HfPt2Si2 (space group I4/mmm) | optB88-vdW | volume: 16.4 Å³ per atom
SrNaN (space group Cmcm, No. 63) | r2SCAN | computed electronic band gap: 0.00 eV
KNaAg2C4N4 (space group P2/m, No. 10), 8 GPa | PET-OMat-S (machine-learned potential) | lowest Γ-point phonon frequency excluding acoustic modes (imaginary reported as negative): 30.48 cm⁻¹
Ti2ZnN (space group P6_3/mmc, No. 194), -1.2% uniaxial strain parallel to [1-100] | MACE-MPA-0 (machine-learned potential) | lowest Γ-point phonon frequency excluding acoustic modes (imaginary reported as negative): 68.68 cm⁻¹